DFT results

At the rev-vdW-DF2 level, an ordered monolayer of the thiol C11H24OS (R-SH → RS* + H*, R = 11-hydroxyundecyl, H* on a surface anion) on pristine (111) face of Cu2O (molecular coverage 3.23 nm⁻², 1 per periodic cell) (remark: a non-stoichiometric surface may be more stable; includes a rearrangement of the surface) shows a n(gauche) for the tail bonds of 0 per cell, a ⟨N_bonds⟩ (molecule–surface) of 2 per molecule and an average S(molecule)–Cu(surface) bond distance of 2.19 Å.
According to r2SCAN + Boltzmann transport with a constant mean free path, SrNiIn4 in Cmcm (r2SCAN structure, axes a < c < b) (remark: not checked against measurements) has an orbital contribution to the transverse MR ratio (3-axis avg., B·λ = 100 T·nm) of 3.8 %, an orbital contribution to the transverse MR ratio (3-axis avg., B·λ = 1000 T·nm) of 71 %, a longitudinal orbital MR ratio [ρ(B) − ρ(0)]/ρ(0) at Bℓ = 100 T nm, three-axis mean of 1.6 % and a longitudinal orbital MR ratio [ρ(B) − ρ(0)]/ρ(0) at Bℓ = 1000 T nm, three-axis mean of 22 %.
At the scalar-relativistic PBE0 level, an isolated neutral Cr–Ag atom pair (pair energy minus the sum of the isolated-atom energies, lowest state found) (remark: not checked against measurements) shows an E_int at R = 1.2 Å of 54.36 eV, an E_int at R = 1.3 Å of 36.22 eV, an E_int at R = 1.4 Å of 23.52 eV, an E_int at R = 1.5 Å of 15.31 eV, an E_int at R = 1.6 Å of 9.891 eV and an E_int at R = 1.8 Å of 3.671 eV.
According to r2SCAN+SOC + Boltzmann transport with a constant relaxation time, koutekite (Cu5As2) (relaxed using the r2SCAN functional, c the shortest axis and b the longest) (remark: the same calculation in r2SCAN missed its lab check on Hall coefficients for a constant mean free path) has an ordinary Hall effect (OHE) coefficient in a weak a-axis magnetic field at 295 K (negative for electrons) of 0.783 ×10⁻¹⁰ m³/C, a low-field ordinary Hall constant at 295 K for a field applied along the b direction (positive if hole-like) of 0.752 ×10⁻¹⁰ m³/C, a low-field ordinary Hall coeff. (295 K, B ∥ c, n-type negative) of 1.22 ×10⁻¹⁰ m³/C and a direction-averaged ordinary low-field Hall coefficient RH at 295 K (negative for electrons) of 0.920 ×10⁻¹⁰ m³/C.